Relaxed structures from a DFT study of Ni at the Σ5 (001) twist grain boundary in fcc Cu

They can include metastable forms and reference structures, such as a clean host or a free molecule. Learned potentials proposed many of the starting structures, and made any amorphous part.

A slab (Cu149Ni), relaxed in r2SCAN with the first 20 atoms held:
150
Lattice="5.6536 5.6536 0 -5.6536 5.6536 0 0 0 38.16" pbc="T T F"
Cu 0.785 1.468 17.111
Cu -1.386 2.646 17.111
Cu 1.963 3.638 17.111
Cu -0.207 4.817 17.111
Cu 0.785 7.121 17.111
Cu -1.386 8.3 17.111
Cu 1.963 9.292 17.111
Cu -0.207 10.47 17.111
Cu -2.538 5.969 17.332
Cu 3.116 5.969 17.332
Cu 0.289 3.142 19.046
Cu 0.289 8.796 19.046
Cu -3.035 4.294 19.266
Cu 2.619 4.294 19.266
Cu -0.863 5.473 19.266
Cu 4.791 5.473 19.266
Cu -4.213 6.466 19.266
Cu 1.441 6.465 19.266
Cu -2.042 7.644 19.266
Cu 3.612 7.644 19.266
Cu 0.855 1.446 6.488
Cu -1.407 2.577 6.488
Cu -3.669 3.708 6.488
Cu 1.985 3.708 6.488
Cu -0.277 4.838 6.488
Cu -2.538 5.969 6.488
Cu 3.116 5.969 6.488
Cu 0.854 7.099 6.488
Cu -1.407 8.23 6.488
Cu -0.277 10.492 6.488
Cu -0.842 0.881 8.219
Cu 0.289 3.142 8.219
Cu -1.972 4.272 8.219
Cu 3.681 4.272 8.219
Cu -4.234 5.403 8.22
Cu 1.419 5.403 8.219
Cu -0.842 6.535 8.22
Cu -3.104 7.666 8.22
Cu 2.55 7.666 8.219
Cu 0.289 8.796 8.219
Cu 0.853 1.447 10.013
Cu -1.407 2.578 10.013
Cu -3.669 3.707 10.013
Cu 1.984 3.707 10.013
Cu -0.276 4.838 10.013
Cu -2.538 5.969 10.011
Cu 3.116 5.969 10.011
Cu 0.853 7.101 10.013
Cu -1.407 8.231 10.013
Cu -0.276 10.491 10.013
Cu -0.842 0.882 11.796
Cu 0.289 3.142 11.807
Cu -1.971 4.273 11.797
Cu 3.682 4.273 11.797
Cu -4.234 5.402 11.796
Cu 1.42 5.402 11.796
Cu -0.842 6.536 11.797
Cu -3.105 7.665 11.797
Cu 2.549 7.665 11.797
Cu 0.289 8.796 11.807
Cu 0.854 1.438 13.583
Cu -1.415 2.576 13.582
Cu -3.661 3.708 13.582
Cu 1.993 3.708 13.582
Cu -0.277 4.846 13.583
Cu -2.538 5.969 13.573
Cu 3.116 5.969 13.573
Cu 0.855 7.092 13.583
Cu -1.415 8.23 13.582
Cu -0.277 10.5 13.582
Cu 0.289 3.142 15.318
Cu 0.289 8.796 15.318
Cu -0.867 0.871 15.381
Cu -1.982 4.298 15.381
Cu 3.671 4.298 15.381
Cu -4.209 5.413 15.381
Cu 1.445 5.413 15.381
Cu -0.867 6.525 15.381
Cu -3.094 7.64 15.381
Cu 2.56 7.64 15.381
Cu -0.267 1.471 21.001
Cu 1.961 2.586 21.002
Cu -1.383 3.698 21.002
Cu -4.809 4.814 21.002
Cu 0.844 4.813 21.001
Cu -0.267 7.125 21.001
Cu 1.96 8.24 21.002
Cu -1.383 9.352 21.001
Cu -2.538 5.969 21.064
Cu 3.116 5.969 21.065
Cu -1.972 2.019 22.803
Cu 0.289 3.142 22.813
Cu -3.104 4.265 22.803
Cu 2.549 4.265 22.804
Cu -0.834 5.403 22.803
Cu 4.82 5.403 22.803
Cu -4.242 6.535 22.803
Cu 1.411 6.535 22.803
Cu -1.972 7.672 22.803
Cu 0.289 8.796 22.813
Cu -0.278 1.446 24.595
Cu 1.985 2.575 24.595
Cu -1.407 3.709 24.596
Cu -4.798 4.839 24.595
Cu 0.856 4.838 24.595
Cu -2.538 5.968 24.584
Cu 3.115 5.969 24.584
Cu -0.277 7.099 24.595
Cu 1.985 8.229 24.595
Cu -1.407 9.362 24.593
Cu -1.974 2.01 26.383
Cu 0.29 3.142 26.384
Cu -3.103 4.274 26.383
Cu 2.553 4.272 26.381
Cu -0.843 5.405 26.383
Cu 4.809 5.404 26.381
Cu -4.233 6.533 26.381
Cu 1.42 6.533 26.381
Cu -1.973 7.665 26.381
Cu 0.287 8.797 26.382
Cu -0.276 1.442 28.17
Cu 1.987 2.576 28.175
Cu -1.407 3.707 28.169
Cu -4.802 4.838 28.175
Cu 0.858 4.839 28.17
Cu -2.539 5.972 28.172
Cu 3.115 5.966 28.177
Cu -0.276 7.101 28.175
Cu 1.981 8.229 28.171
Cu -1.407 9.361 28.178
Cu -1.976 2.012 29.961
Cu 0.288 3.138 29.961
Cu -3.103 4.276 29.962
Cu 2.546 4.269 29.979
Cu -0.838 5.402 29.962
Cu 4.808 5.407 29.979
Cu -4.235 6.534 29.977
Cu 1.419 6.534 29.977
Cu -1.969 7.661 29.979
Cu 0.293 8.799 29.978
Ni -1.407 3.707 31.618
Cu -0.295 1.469 31.706
Cu 1.985 2.565 31.708
Cu -4.8 4.849 31.708
Cu 0.831 4.82 31.705
Cu -2.52 5.946 31.705
Cu 3.104 5.969 31.707
Cu -0.265 7.1 31.708
Cu 2.008 8.248 31.705
Cu -1.407 9.36 31.707

A slab (Cu150Ni), relaxed in r2SCAN with the first 20 atoms held:
151
Lattice="5.6536 5.6536 0 -5.6536 5.6536 0 0 0 38.16" pbc="T T F"
Cu 0.785 1.468 17.111
Cu -1.386 2.646 17.111
Cu 1.963 3.638 17.111
Cu -0.207 4.817 17.111
Cu 0.785 7.121 17.111
Cu -1.386 8.3 17.111
Cu 1.963 9.292 17.111
Cu -0.207 10.47 17.111
Cu -2.538 5.969 17.332
Cu 3.116 5.969 17.332
Cu 0.289 3.142 19.046
Cu 0.289 8.796 19.046
Cu -3.035 4.294 19.266
Cu 2.619 4.294 19.266
Cu -0.863 5.473 19.266
Cu 4.791 5.473 19.266
Cu -4.213 6.466 19.266
Cu 1.441 6.465 19.266
Cu -2.042 7.644 19.266
Cu 3.612 7.644 19.266
Cu 0.854 1.446 6.49
Cu -1.408 2.577 6.49
Cu -3.669 3.708 6.49
Cu 1.985 3.708 6.49
Cu -0.277 4.838 6.49
Cu -2.538 5.969 6.49
Cu 3.116 5.969 6.49
Cu 0.854 7.099 6.49
Cu -1.407 8.23 6.49
Cu -0.277 10.492 6.49
Cu -0.842 0.881 8.221
Cu 0.289 3.142 8.221
Cu -1.972 4.272 8.221
Cu 3.681 4.272 8.221
Cu -4.234 5.403 8.221
Cu 1.419 5.403 8.221
Cu -0.842 6.535 8.221
Cu -3.104 7.665 8.221
Cu 2.55 7.665 8.221
Cu 0.289 8.796 8.221
Cu 0.854 1.447 10.014
Cu -1.407 2.578 10.014
Cu -3.669 3.707 10.014
Cu 1.984 3.707 10.014
Cu -0.276 4.838 10.015
Cu -2.538 5.969 10.013
Cu 3.115 5.969 10.013
Cu 0.853 7.1 10.014
Cu -1.407 8.231 10.014
Cu -0.276 10.491 10.015
Cu -0.842 0.882 11.797
Cu 0.289 3.142 11.808
Cu -1.971 4.273 11.798
Cu 3.682 4.273 11.797
Cu -4.234 5.402 11.797
Cu 1.42 5.402 11.798
Cu -0.842 6.536 11.798
Cu -3.105 7.665 11.798
Cu 2.549 7.665 11.798
Cu 0.289 8.796 11.808
Cu 0.854 1.438 13.583
Cu -1.416 2.576 13.584
Cu -3.661 3.708 13.584
Cu 1.993 3.708 13.584
Cu -0.277 4.846 13.584
Cu -2.538 5.969 13.574
Cu 3.116 5.969 13.573
Cu 0.855 7.092 13.584
Cu -1.415 8.23 13.583
Cu -0.277 10.5 13.583
Cu 0.289 3.142 15.318
Cu 0.289 8.796 15.318
Cu -0.867 0.871 15.382
Cu -1.982 4.298 15.381
Cu 3.672 4.298 15.382
Cu -4.209 5.413 15.381
Cu 1.445 5.413 15.381
Cu -0.867 6.525 15.381
Cu -3.094 7.64 15.381
Cu 2.56 7.64 15.382
Cu -0.267 1.47 21
Cu 1.96 2.586 21.001
Cu -1.383 3.698 21.003
Cu -4.81 4.814 21.001
Cu 0.845 4.814 21.002
Cu -0.267 7.125 21.001
Cu 1.96 8.24 21.001
Cu -1.382 9.353 21.001
Cu -2.539 5.969 21.065
Cu 3.117 5.969 21.064
Cu -1.972 2.018 22.805
Cu 0.289 3.141 22.812
Cu -3.105 4.264 22.802
Cu 2.55 4.265 22.803
Cu -0.833 5.404 22.803
Cu 4.82 5.403 22.808
Cu -4.243 6.535 22.805
Cu 1.412 6.537 22.802
Cu -1.972 7.674 22.801
Cu 0.289 8.796 22.815
Cu -0.277 1.449 24.597
Cu 1.985 2.576 24.597
Cu -1.407 3.71 24.592
Cu -4.795 4.838 24.597
Cu 0.855 4.838 24.591
Cu -2.537 5.97 24.582
Cu 3.113 5.969 24.585
Cu -0.278 7.099 24.594
Cu 1.985 8.229 24.599
Cu -1.408 9.36 24.595
Cu -1.973 2.009 26.383
Cu 0.289 3.146 26.383
Cu -3.098 4.276 26.38
Cu 2.551 4.275 26.379
Cu -0.841 5.404 26.385
Cu 4.809 5.404 26.373
Cu -4.232 6.535 26.383
Cu 1.419 6.53 26.382
Cu -1.973 7.663 26.383
Cu 0.286 8.796 26.384
Cu -0.273 1.443 28.166
Cu 1.987 2.585 28.173
Cu -1.405 3.707 28.173
Cu -4.803 4.835 28.165
Cu 0.865 4.838 28.18
Cu -2.541 5.97 28.174
Cu 3.116 5.964 28.175
Cu -0.277 7.101 28.173
Cu 1.987 8.23 28.163
Cu -1.419 9.366 28.174
Cu -1.961 2.02 29.963
Cu 0.301 3.148 29.956
Cu -3.102 4.271 29.959
Ni 2.543 4.279 29.97
Cu -0.844 5.408 29.958
Cu 4.803 5.398 29.954
Cu -4.234 6.525 29.965
Cu 1.425 6.529 29.956
Cu -1.981 7.674 29.955
Cu 0.289 8.788 29.961
Cu -0.264 1.435 31.695
Cu 1.984 2.584 31.683
Cu -1.407 3.673 31.722
Cu -4.813 4.822 31.695
Cu 0.898 4.835 31.711
Cu -2.575 5.976 31.722
Cu 3.128 5.973 31.681
Cu -0.269 7.139 31.718
Cu 1.99 8.227 31.695
Cu -1.427 9.37 31.679
Cu -0.829 5.406 33.253
